{"compound": "bare W(100)", "system": "one impact of a neutral 8 eV He atom, incident along the normal, on a line that passes 1.18 Å from W at the top and 1.37 Å from W 1.5 Å below the top, slab at 0 K, at the moment of the greatest force on the projectile", "method": "RPBE on r²SCAN geometries", "remark": "not checked against measurements; one trajectory, not a mean", "potential energy V (zero for the slab at rest with the projectile far away) [eV]": 7.01}